Computed values

| compound | symmetry | system | theory | remark | result |
|---|---|---|---|---|---|
| gas-phase silylation reaction TaCl<sub>5</sub> + Si<sub>2</sub>Cl<sub>6</sub> → Ta(SiCl<sub>3</sub>)Cl<sub>4</sub> + SiCl<sub>4</sub> | - | - | PBE0-D3(BJ)//ωB97X-D3(BJ) | not checked against measurements; a far lower saddle may exist | activation enthalpy at 298 K (from separated reactants, singlet path) 162.4 kJ/mol |
| bare Ru(0001) | - | surface Ru atom (bonded to 9 Ru, and to Cl of the adsorbate; level with the adsorbate-free surface's top heavy atom; one of 7 alike) beside the adsorbed product of the step WCl4* → WCl3* + Cl* (earlier: WCl5 dissociates at its bond to Cl), coverage 0.99 per nm² | RPBE ΔSCF on r2SCAN+rVV10 geometries | its lab check passed, but had no case like this; the product may have lower forms | core-level Ru 3d5/2 binding energy (from the Fermi level, calibrated to one measured line) 279.71 eV; core-level Ru 3d5/2 binding-energy shift (relative to the substrate's own line) -0.28 eV |
| (101)-oriented α-cristobalite SiO<sub>2</sub> with 4.9 single surface silanol groups per square nanometer | - | etch step (*O)3SiH + HF(g) + H2O(g) → (*O)2SiHF + *OH + H2O(g) (HF breaking the Si-O back bond, with H2O as the proton's relay), simulation cell of 1.63 nm² | RPBE//r2SCAN+rVV10 | not checked against measurements | co-adsorption energy of both molecules before reaction (negative if bound) -0.79 eV; reaction energy (from the separated reactants to the separated products) 0.53 eV; reaction energy (from the separated reactants to the separated products, at the best site found) -0.14 eV; reaction energy (from the separated reactants to the adsorbed products, before desorption) 0.30 eV |
| T-phase (P42/nmc) HfO<sub>2</sub> (110) film with 6 layers of metal ions and vacuum on both sides | - | indices referred to a 3.6 × 3.6 × 5.2 Å cell, in-plane lattice parameters optimized, as-cut areas used, clean surfaces, symmetry-constrained | r2SCAN+rVV10 | not checked against measurements; keeps its phase only while its symmetry is held; the k-mesh can miss a band edge | ionisation energy (mean of both faces) 7.73 eV; electron affinity (mean of both faces) 3.65 eV; calculated band gap (counting any surface states) 4.08 eV |
| cubic InP | F-43m | 1/2[1-10](111) slip, shuffle set, free-hole concentration of 10×10²⁰ cm⁻³ | LDA on r2SCAN geometries | not checked against measurements | unstable stacking fault energy (also relaxed sideways) 799 mJ/m² |
| lone Re adatom at an A-type step edge on the Re(0001) surface | - | - | r2SCAN+rVV10 | this method missed its lab check on metal adatoms | adsorption energy at the step's foot, from the free atom (negative if bound) -7.656 eV |
| Cu (111), bare | - | reaction C3H7Cl2Si* + H2 → C3H8Cl2Si + H* at a full inhibitor layer of trichloro(propyl)silane (bound by Si(nPr)Cl3 → SiC3H7Cl2* + Cl*; 2.0 per nm²), 1.48 nm² supercell, gas pressure 10 Pa | transition-state theory on rev-vdW-DF2//r2SCAN+rVV10 | r2SCAN+rVV10 missed its lab check on layers' densities and losses | log10 of the net rate per site in s⁻¹, ignoring competing reactions (150 °C) -4.8; log10 of the net rate per site in s⁻¹, ignoring competing reactions (250 °C) -3.4; log10 of the net rate per site in s⁻¹, ignoring competing reactions (350 °C) -2.4; log10 of the net rate per site in s⁻¹, ignoring competing reactions (450 °C) -1.6 |
| Rh | Fm-3m | V on Rh's site | r2SCAN + defect scattering theory | - | residual resistivity in the dilute limit 2.28 μΩ cm per at.% |
| an isolated pair of neutral K and Tl atoms | - | lowest electronic state found, the interaction energy over the bare nuclei's repulsion | scalar-relativistic r2SCAN | not checked against measurements; lacks spin-orbit coupling, which matters here | screening function (1.6 Å apart) 0.00139; screening function (1.8 Å apart) 0.000789; screening function (2 Å apart) 0.000436; screening function (2.2 Å apart) 0.000228; screening function (2.4 Å apart) 0.000105; screening function (2.6 Å apart) 3.56e-05 |
| gas-phase dissociative electron attachment e⁻ + SnCl2(NEtMe) → SnCl2 + NEtMe⁻ | - | - | PBE0-D3(BJ)//ωB97X-D3(BJ) | not checked against measurements | thermochemical threshold energy at 0 K 0.56 eV |
| orthorhombic Al<sub>3</sub>Ni<sub>5</sub> | Cmmm | with lattice parameters ordered a < b | r²SCAN | not checked against measurements | squared Drude plasma energy (along a) 20.8 eV²; squared Drude plasma energy (along b) 11.6 eV²; squared Drude plasma energy (along c) 18.6 eV² |
| underdense amorphous InGaZnO<sub>4</sub> of density 5.24 g/cm³ | - | O atom (bonded to 2 In and 2 Zn; 3.78 Å from the defect) at interstitial H (charge +1; as a hydroxyl; nearest metals Ga at 2.4 Å, In at 2.6 Å, Zn at 3.2 Å, Zn at 3.4 Å and Ga at 3.8 Å) | r²SCAN | such values missed their lab check; a learned potential made the glass; the structure isn't a minimum in HSE06 | quadrupole coupling C_Q of ¹⁷O 2.21 MHz; field-gradient asymmetry η 0.74 |
| cubic Mo | Im-3m | (111) cleavage, cleaved between atomic layers spaced 0.91 Å apart | r²SCAN | not checked against measurements | relaxed work of separation (both faces together, in the 1×1 cell) 6.43 J/m²; rigid work of separation (both faces together, unrelaxed) 7.25 J/m²; peak traction (in rigid separation) 42.6 GPa; opening at the peak traction 0.67 Å; rigid work of separation per broken bond 0.65 eV |
| an isolated pair of neutral Mg and Mn atoms | - | lowest electronic state found, relative to the separate atoms | scalar-relativistic LDA | not checked against measurements | interaction energy (1.6 Å apart) 5.266 eV; interaction energy (1.8 Å apart) 2.757 eV; interaction energy (2 Å apart) 1.272 eV; interaction energy (2.2 Å apart) 0.439 eV; interaction energy (2.4 Å apart) 0.068 eV; interaction energy (2.6 Å apart) -0.212 eV |
| F interstitial at the (110) twin boundary in MnP-type NiSi | - | areal solute density 1/0.68 nm⁻² | PBEsol | not checked against measurements | segregation energy from an interstitial site in bulk NiSi (negative if bound) (most stable site) -0.92 eV |
| cubic NZr | Fm-3m | Ag at an interstitial site (Ag<sub>i</sub>) | r²SCAN | not checked against measurements; it pushes an atom of N off its site | solution energy (against bulk Ag) 10.32 eV |
| YAG (Al<sub>5</sub>O<sub>12</sub>Y<sub>3</sub>) | Ia-3d | Na substituting for Al (Na<sub>Al</sub>), substitutional site 16a, coordination number 6 with O ligands, mean bond length at the site 1.92 Å | DD-RSH-CAM | a charge may not be stable; the host's gap may be too wide | transition level above valence band (0/-1) 2.49 eV; transition level below conduction band (0/-1) 5.60 eV |
| the reaction AlCpCl2* → AlCl2* + (Cp)* on Al-terminated Al3Ti(110) | - | - | RPBE//rev-vdW-DF2 | the saddle has no imaginary mode on a rigid slab | activation barrier from the adsorbed reactant 0.53 eV; energy of the transition state relative to the gas-phase reactant -0.36 eV |
| SiO<sub>2</sub> on Si<sub>0.75</sub>Ge<sub>0.25</sub>(001) pseudomorphic to Si | - | Si dangling bond (backed by two Si and one Ge, a centre of the Pb family) near the interface, 0.9 Å into the Si0.75Ge0.25 from interface 1, total charge -1, reaction: Si-H → H in one of that atom's back bonds | r²SCAN | one path at one site in one model; a carrier stays in the bands, so the reacting atoms have another charge; the same calculation in HSE06 missed its lab check | forward barrier 1.72 eV; reverse barrier 0.05 eV; reaction energy (final less initial state) 1.67 eV |
| rhombohedral AlLaO<sub>3</sub> | R-3c | oxygen–lanthanum divacancy (v<sub>O</sub>–v<sub>La</sub>), in the q = -1 charge state | r²SCAN | - | Bader charge of O (mean over 2 atoms 2.4 Å from the defect's centre) -1.56 e; Bader charge of O (mean over 2 atoms 2.5 Å from the defect's centre) -1.56 e; Bader charge of Al (mean over 2 atoms 2.5 Å from the defect's centre) 2.48 e; Bader charge of O (mean over 2 atoms 3.0 Å from the defect's centre) -1.55 e; Bader charge of La (mean over 2 atoms 3.1 Å from the defect's centre) 2.14 e; Bader charge of O (mean over 4 atoms 3.4 Å from the defect's centre) -1.57 e |
| single gas-phase pair of neutral Rb and Ba atoms | - | lowest state identified, spin-unrestricted SCF | scalar-relativistic MP2 | unlike r2SCAN's | net number of unpaired spins (0.6 Å apart) 3; net number of unpaired spins (1.5 Å apart) 1 |
| amorphous In-Zn oxide (In:Zn = 1:1) | - | O atom (of those within 4 Å) whose 1s level changes most at an O vacancy (charge 0) | r²SCAN | such values missed their lab check; a learned potential made the glass; some sites may ionize in a larger cell; some sites aren't minima in HSE06; some sites include a lasting rearrangement of the glass | size of the quadrupole coupling C_Q of ¹⁷O (mean over 15 sites) 2.52 MHz; size of the quadrupole coupling C_Q of ¹⁷O (lowest of 15 sites) 1.14 MHz; size of the quadrupole coupling C_Q of ¹⁷O (highest of 15 sites) 3.59 MHz; scatter (1σ) of the size of the quadrupole coupling C_Q of ¹⁷O (over 15 sites) 0.75 MHz; size of the quadrupole coupling C_Q of ¹⁷O (mean over the 5 sites where it's bonded to 2 In and 2 Zn) 2.78 MHz; size of the quadrupole coupling C_Q of ¹⁷O (mean over the 5 sites where it's bonded to 1 In and 3 Zn) 2.01 MHz |
| the reaction Si2H6* + Cl* → SiH3SiH2* + HCl* on Si-terminated C54-TiSi2(111) | - | - | rev-vdW-DF2 | not checked against measurements | reaction energy (each species adsorbed separately) 0.73 eV |
| beta-N<sub>4</sub>Si<sub>3</sub> | - | Mn substituting for Si (Mn<sub>Si</sub>) | DD-RSH-CAM | less sure for a partly filled d or f shell; a charge may not be stable; the carriers may be the host's own; this method missed its lab check | transition level above valence band (+3/+2) 0.22 eV; transition level below conduction band (+3/+2) 6.66 eV; transition level above valence band (+2/+1) 0.41 eV; transition level below conduction band (+2/+1) 6.47 eV |
| gaseous Ta(NtBu)(NEt2)3 | - | name: (tert-butylimido)tris(diethylamido)tantalum (TBTDET) | ωB97M-V//ωB97X-D3(BJ) | - | change in the cation's energy on relaxing from the neutral's geometry -0.45 eV |
| Ca-doped polar orthorhombic ZrO<sub>2</sub> (Pca2₁) with Ca on 6.25% of cation sites and charge-compensating vacancies on 3.12% of O sites | - | σ = 0, single SQS configuration, Zr<sub>30</sub>Ca<sub>2</sub>O<sub>62</sub> | HSE06 on r2SCAN+rVV10 geometries | not checked against measurements; the polar phase is strongly distorted | calculated band gap (counting any defect levels) 5.34 eV |
| gas-phase reaction cyclo[CH(CH3)CH2CH2CH2CH2] → cyclo[C(CH3)CH2CH2CH2CH2] + H | - | - | r2SCAN+rVV10//PBE0-D3(BJ) | not checked against measurements | reaction enthalpy at 298 K 365.9 kJ/mol |
| extra Sb atom in organosilicate glass (SiCOH) whose bridges are one-quarter CH<sub>2</sub> | - | E<sub>F</sub> = (E<sub>VBM</sub> + E<sub>CBM</sub>)/2 | r²SCAN | not checked against measurements; the glass is a bond-switching model | most stable charge state 0.00 e |
| anti-CdI2-type OTi<sub>2</sub> | P-3m1 | - | rev-vdW-DF2 | not checked against measurements | formation energy -1.94 eV/atom |
| EtI adsorbed on bare W(110) | - | molecular adsorption, coverage 0.88 nm⁻² | r2SCAN+rVV10 | at best metastable, as a reacted form is lower in r2SCAN+rVV10 | shortest bond from adsorbate I to surface W 2.81 Å; largest change in I-C bond length on adsorption 0.095 Å; largest change in C-C bond length on adsorption -0.010 Å; largest change in C-H bond length on adsorption 0.008 Å |
| hexagonal GaN | - | missing Ga atom complexed with O substituting for N (v<sub>Ga</sub>–O<sub>N</sub>), charge 0, spin 1, about Cs symmetry, nucleus: O with 3 Ga at 1.90 to 1.91 Å, part of the defect, 3.61 Å from the atom with the most spin | r2SCAN on HSE06 geometries | the ground state is unsure | quadrupole coupling eQVzz/h of ¹⁷O 5.61 MHz; net spin on the atom (in its Voronoi cell) 0.002 electrons |
| peracetic acid oxidation of the Si-H bond of Si(OH)<sub>2</sub>F-H in water | - | explicit solvation by 3 extra H2O, etchant conc. 1 M, nonconcerted oxidation, alternate mechanism to the lowest found | ωB97M-V/SMD//B3LYP-D4 | this method missed its lab check; probably too high, as this functional overestimates saddles with a long O-O bond | Gibbs energy barrier at 25 °C (largest rise from the reactants or any minimum reached first) 104.4 kJ/mol |